Simulation summary

RPBE ΔSCF on r2SCAN+rVV10 geometries run on adsorbate-free Mo(110), O atom (bonded to C and Ti) of intact adsorbed Ti(OiPr)4, adsorbate coverage of 0.65 per nm² (remark: its lab check passed, but had no case like this; the hole is probably overscreened in this small cell; a charge-transfer final state, so the main line may lie higher) finished: E_B(O 1s) (E_F = 0, calibrated to one experimental line) = 531.49 eV
r2SCAN ΔSCF run on amorphous HfO2 between Ti3AlC(001) electrodes, O atom (bonded to 3 Hf at 2.03 to 2.29 Å; 3.3 Å from the defect's centre; 4.4 Å into the amorphous HfO2 from the electrode's outer plane) at interstitial O (1.8 Å into the amorphous HfO2 from the electrode's outer plane) in a stack (remark: atoms' shifts narrowly missed their lab check; one small model of the interface; the stack's own moments are left out; the oxide's binding energies are probably too high) finished: O 1s core-electron binding energy (CEBE) from the Fermi level, with one-line calibration to experiment = 531.67 eV